At the PET-OMat-S (machine-learned potential) level, a neutral vacant P site (VP) (next to 4 In) in AlIn4P3As2 (Cm) (pure-element reservoirs, 30-atom supercell) shows a formation energy of 2.1 eV.
At the r²SCAN level, neutral Ta on the Ag site (TaAg) in TaAgS3 (Cmcm) (pure-element reservoirs, 30-atom supercell) (remark: doubtful: it includes the strain energy of another functional's geometry) shows a formation energy of 1.3 eV.
According to SevenNet-l3i5 (machine-learned potential), a neutral vacant H site (VH) (site 2 of 2) in CuH2AsO4 (Pna21) (pure-element reservoirs, 32-atom supercell) has a formation energy of 0.5 eV.
According to GGA-PBEsol, a neutral vacant Pd site (VPd) in PdSeS (Pca21) (pure-element reservoirs, 24-atom supercell) has a formation energy of 1.5 eV.
According to MACE-MPA-0 (machine-learned potential), neutral O in an interstitial position (O_i) in Al2PAs (P-4m2) (pure-element reservoirs, 32-atom supercell) (remark: doubtful) has a formation energy of -2.2 eV.
At the AM05 level, a neutral Si vacancy (site 5 of 9) in GeSi9 (Cm) (30-atom cell, Si-rich) (remark: doubtful: it includes the strain energy of another functional's geometry) shows a formation energy of 3.5 eV.
According to DFT-LDA, neutral Al on the As site (AlAs) (site 3 of 7) in Al3Ga4As7 (Cm) (pure-element reservoirs, 42-atom supercell) (remark: doubtful: it includes the strain energy of another functional's geometry) has a formation energy of 2.9 eV.
According to PET-OMat-S+D3(BJ) (machine-learned potential), a neutral vacant Hf site (VHf) in HfCaO2F2 (R3m) (pure-element reservoirs, 24-atom supercell) has a formation energy of 15.6 eV.